Computed values

| Compound | Symmetry | Case | Functional | Remark | Result | measured |
|---|---|---|---|---|---|---|
| hafnium selenide (Hf₃Se₂) | P6₃/mmc | - | vdW-DF-cx | - | magnetization M 0.00 μB per atom | - |
| yttrium iron silicide (YFe₁₀Si₂) | Immm | - | r²SCAN | - | maximum on-site magnetic moment 2.85 μ_B; spontaneous magnetization 1.68 T; magnitude of the spin polarisation P at the Fermi energy 32 %; min(E_non-FM) − EFM 169 meV per magnetic atom | YFe10Si2 (ThMn12 type, I4/mmm): saturation moment per atom = 1.004 μB (293 K) |
| magnesium chromium oxide (Mg₃Cr₂O₇) | Cmc2₁ | - | r2SCAN+U | - | V/N 9.5 Å3/atom | - |
| yttrium molybdenum oxide (Y₂Mo₃O₁₂) | Pba2 | - | r2SCANh | - | theoretical electronic band gap 4.88 eV | Y2Mo3O12 (phase not stated): optical gap = 4.1 eV (undoped, sol-gel sample, absorbs water, optical absorption) |
| Co19Si8B4 | C2 | (001) surface | r²SCAN | - | E_surf 2.32 J/m² | - |
| Y3In5O12 | Ia-3d | - | r²SCAN | - | static dielectric constant ε0 17.0 | - |
| mercury zinc sulfide (Hg₂ZnS₃) | Cmc2₁ | gap: HSE06, wavelength: 589, thickness: 500 | r2SCAN with independent particles and HSE06's gap, at long wavelengths | - | index of refraction n(λ → ∞) at the independent-particle level 2.607; IPA birefringence Δn(0) in the static limit 0.017 | - |
| Hf₃CN₂ | Immm | - | r²SCAN | - | magnetization M 0.00 μB per atom | - |
| Li₂SiO₃ | Cmc2₁ | - | HSE | without LO-TO splitting | top zone-centre optical mode 1039 cm-1 | - |
| scandium germanide (Sc₅Ge₄) | Pnma | (001) surface plane | GGA-PBEsol | perhaps lowered by a distortion | E_surf 1.53 J/m² | - |
| BaGa intermetallic | R3̄m | - | GGA-PBEsol | - | phonon contribution to the resistivity at T = 300 K along the best-conducting axis 75.79 μΩ-cm; resistivity anisotropy ρ_max/ρ_min 1.33; Ziman resistivity ρe-ph at T = 77 K 20.85 μΩ-cm; phonon-limited temperature coefficient of resistivity α (300 K) 0.340 % per K; Drude scattering time τ at 300 K 19.2 fs; plasma frequency (PBEsol) 1.68 eV | - |
| sodium copper telluride (NaCu₂Te₂) | P3̄m1 | - | r2SCAN, for the best-conducting or the mean polarisation | - | lowest plasmon energy (best-conducting or mean polarization) 2.00 eV | - |
| SrCaLaBiO6 | P21 | - | r2SCAN+rVV10 | - | mass per unit volume 6.44 g/cc; E_compound − E_competing phases -27 meV atom⁻¹; cohesive energy 5.52 eV atom⁻¹ | - |
| scandium niobium oxide (ScNb₂O₆) | P4₂/mnm | - | r2SCAN+rVV10 | - | V/N 11.8 Å3/atom | - |
| LaBi₂O₄I | P4/mmm | - | HSE | - | HSE06 maximum zone-center phonon frequency without the non-analytical term correction 515 cm-1; IR intensity of the strongest mode (HSE06) 5464 km/mol per formula unit; volume-normalized sum of all IR mode intensities calculated with HSE06 52.03 km/mol per Å³; HSE06 IR intensity ratio I_max/ΣI 67 %; position of the strongest IR peak (HSE06) 244 cm-1 | - |
| zinc-blende AlP | F-43m | - | r2SCAN+rVV10 | - | formation energy -0.73 eV atom⁻¹ | formation enthalpy = -0.8628 eV/atom (single crystal, 298 K) |
| yttrium tungsten oxide (Y₆WO₁₂) | R3̄ | - | r2SCAN+rVV10 | - | mass per unit volume 5.94 g/cc; E_compound − E_competing phases -10 meV atom⁻¹; cohesive energy 7.29 eV atom⁻¹ | Y6WO12 (Fm-3m): density = 6000 kg/m³, or 6 g/cm³ |
| zinc-blende CdTe | F-43m | - | r2SCAN+rVV10 | - | largest eigenvalue of κ_lat (r2SCAN, phonon BTE, T = 300 K) 5.58 W/(m·K) | - |
| Hf₂(PO₄)₂(SO₄) | Pc | - | r2SCAN+rVV10 | - | theoretical electronic band gap 5.78 eV | - |
| Zr₂GeAs₃ | P4̄m2 | - | vdW-DF-cx | - | mass per unit volume 7.13 g/cc; E_compound − E_competing phases 1 meV atom⁻¹; electronic density of states at the Fermi level N(EF) 0.33 per eV per atom | - |
| NbNi₅Cu₂ intermetallic | I4/mmm | - | anisotropic Eliashberg theory in r2SCAN | - | anisotropic Eliashberg Tc (r2SCAN, with any spin-orbit correction) 0.0 K | - |
| AgCu₂AsS₄ | I4̄2m | (101) surface plane | r²SCAN | - | E_surf 0.37 J/m² | - |
| lithium barium thorium sulfide (Li₂Ba₂ThS₅) | C2/m | - | Boltzmann equation in r2SCAN+rVV10 | - | relative coherence contribution to the lattice thermal conductivity at 300 K (dispersion-corrected r2SCAN) 5.55 %; lattice thermal conductivity anisotropy ratio κ_max/κ_min at 300 K (BTE, r2SCAN) 2.80; lowest principal lattice thermal conductivity at 300 K from the phonon Boltzmann equation with r2SCAN force constants 1.28 W/(m·K); mode-averaged phonon linewidth normalized by frequency at 300 K in r2SCAN with van der Waals corrections 2.5 %; isotropic average of the lattice thermal conductivity tensor at 300 K (Boltzmann transport, r2SCAN meta-GGA) 2.27 W/(m·K) | - |
| Bi2SnSe4 | R3m | (0001) surface | r2SCAN+rVV10 | - | E_surf 0.17 J/m² | - |
| EuIrZn2 | Cmcm | - | time-dependent r2SCAN | - | main EELS peak energy (TDDFT) 14.7 eV | - |
| zirconium tantalum telluride (Zr₂TaTe₆) | C2/m | (201̄) surface plane | r²SCAN | - | WF 4.77 eV | - |
| BaSiN2 | Cmce | - | r²SCAN | - | formation energy -1.37 eV atom⁻¹ | - |
| CsNaF2 | Cmcm | - | r2SCAN+rVV10 | - | magnetization M 0.00 μB per atom | - |
| calcium scandium oxide (CaSc₄O₆) | Cmcm | - | r²SCAN | - | compression modulus 162 GPa | - |
| Zn₂VIO₇ | Pc | - | r²SCAN | - | formation energy -1.55 eV atom⁻¹ | - |
| gallium telluride (Ga₂Te₃) | Cc | - | DD-r2SCANH with spin-orbit coupling | - | theoretical electronic band gap 1.26 eV | Ga2Te3 (F-43m): band gap = 1.1 eV (298 K) |
| Ti₂TaTl intermetallic | Fm3̄m | - | r²SCAN | - | theoretical electronic band gap 0.00 eV | - |